| Compound | Space group | Functional | Second-order elastic constant C46 [GPa] |
|---|---|---|---|
| AsTeSe | No. 12 | r²SCAN+rVV10 | 2.3 |